{"compound": "Mg5Zn2O7(100) surface", "space_group": "C2/m", "system": "9.4 Å thin film", "method": "MACE-MPA-0 (machine-learned potential)", "E_surf [J/m2]": 1.11}
{"compound": "B2 IrAl(110) surface", "system": "10.6 Å thin film", "method": "PET-OMat-S (machine-learned potential)", "E_surf [J/m2]": 1.80}
{"compound": "rock-salt ZrN", "space_group": "Fm-3m", "system": "(110) surface, 9.8 Å film", "method": "DFT-PBEsol", "remark": "doubtful: it includes the strain energy of another functional's geometry", "E_surf [J/m2]": 2.80}
{"compound": "rutile VO2(100) surface", "system": "11.3 Å thin film", "method": "DFT-PBEsol", "E_surf [J/m2]": 0.70}
{"compound": "LaYO3(11-20) surface", "space_group": "P3m1", "system": "7.6 Å thin film", "method": "DFT (LDA)", "E_surf [J/m2]": 1.36}
{"compound": "Zn2Al5(100) surface", "space_group": "C2/m", "system": "9.4 Å thin film", "method": "DFT-PBE", "E_surf [J/m2]": 0.80}
{"compound": "InN(10-10) surface", "system": "6.1 Å thin film", "method": "CHGNet 0.3.0 (machine-learned potential)", "E_surf [J/m2]": 0.65}
{"compound": "MgZn3S4", "space_group": "Pmn21", "system": "(100) surface, 9.6 Å film", "method": "PBE+D3(BJ)", "remark": "doubtful: it includes the strain energy of another functional's geometry", "E_surf [J/m2]": 0.74}